HSE06 (partly with r2SCAN force constants) + T-matrix and Boltzmann transport gives a substitutional Li dopant (Li_{Si}) in diamond cubic silicon (charge state -1, 2 unpaired electrons, free-carrier scattering neglected, defect concentration 1 × 10²⁰ cm⁻³) (remark: the same calculation in r2SCAN missed its lab check on dopants that give free carriers; leaves out scattering by the defect's spin or reorientation; rough, as its electronic state depends on the k-points; rough, as an atom is too loosely held to be harmonic) an average phonon-defect relaxation rate 1/τ at 1 THz, mass mismatch only of 0.014 ns⁻¹, an average phonon-defect relaxation rate 1/τ at 1.5 THz, mass mismatch only of 0.073 ns⁻¹, an average phonon-defect relaxation rate 1/τ at 2 THz, mass mismatch only of 0.24 ns⁻¹, an average phonon-defect relaxation rate 1/τ at 3 THz, mass mismatch only of 1.5 ns⁻¹, an average phonon-defect relaxation rate 1/τ at 4 THz, mass mismatch only of 8.3 ns⁻¹ and an average phonon-defect relaxation rate 1/τ at 6 THz, mass mismatch only of 36 ns⁻¹.

ωB97M-V without VV10//ωB97X-D3(BJ) gives gaseous Si(OMe)3(OPh) (name: trimethoxy(phenoxy)silane) (remark: not checked against measurements) a mean static electronic polarisability of 21.4 Å³.

RPBE//r2SCAN+rVV10 gives the reaction Li* + F* + Ga(NMe2)3(g) → Li vacancy + Li(NMe2)(g) + GaF(NMe2)2(g) at a top Li atom (originally bonded to 5 F) on LiF(100) slab (periodic surface cell, 1.18 nm² in area) (remark: r2SCAN+rVV10 missed its lab check on which materials etch) a ΔE_rxn per atom removed (overall reaction) of 4.02 eV.

r2SCAN+rVV10 gives a surface Ru atom (bonded to 9 Ru, and to 2 C of the adsorbate; 0.2 Å above the adsorbate-free surface's top heavy atom) beside reacted tricarbonyl(1,3-cyclohexadiene)ruthenium (split into C8H8O2Ru (on Ru) and CO (on Ru)) on clean (0001) surface of ruthenium (adsorption density 0.99 nm⁻²) (remark: other products may be lower) a Ru-Ru bond length (min) of 2.67 Å, a longest Ru–Ru bond length of 2.82 Å, a distance from Ru to the nearest C atom of the adsorbate of 2.04 Å and a longest Ru–C(ads) bond length of 2.13 Å.

r2SCAN+rVV10 predicts that monoclinic P21/c HfO2 with 9.38% cation-site Sr doping and 4.69% of O sites vacant for charge compensation (zero pressure, one Hf29Sr3O61 SQS) (remark: not checked against measurements) has a mean electronic dielectric constant of 4.40.

PBE0-D3(BJ) on r2SCAN+rVV10 geometries predicts that one CO molecule in amorphous SiO2 of low density (at one cell's lowest site, centred 3.02 Å from the nearest atom of the undisturbed glass, closest contact C to O 3.00 Å) (remark: not checked against measurements; the glass is a bond-switching model) has an E_sol (vs. free gas, < 0 if bound) of -0.30 eV.

HSE06-D3(BJ)//r2SCAN+rVV10 gives the reaction Ru(tmm)(CO)3 → Ru(tmm)(CO)2* + CO (Ru(tmm)(CO)3 = tricarbonyl(trimethylenemethane)ruthenium) at a full inhibitor layer of butanethiol (bound by BuSH + OH* → C4H9S* + H2O; 3.0 per nm²), less one molecule per cell, on hydroxylated monoclinic ZrO2 (-111) surface with a bridging OH density of 4.5 nm⁻² (1.33 nm² of surface per supercell) (remark: not checked against measurements; from a constrained structure, not a true saddle; the constraint may raise the top) an apparent barrier (transition state vs. separated reactants) of 0.85 eV, an activation energy from the adsorbed state of 1.89 eV and an inhibitor-induced shift in transition-state energy (inhibited minus uninhibited surface, each at its best site) of 0.14 eV.

RPBE on rescaled rev-vdW-DF2 geometries predicts that one Cu atom replacing one Si atom 3.2 Å under the Si-terminated (110) face of Mo3Si (remark: the same calculation in rev-vdW-DF2 missed its lab check on pure metals) has a formation energy of substitutional Cu on the Si site (referenced to the elemental solids) of 1.43 eV.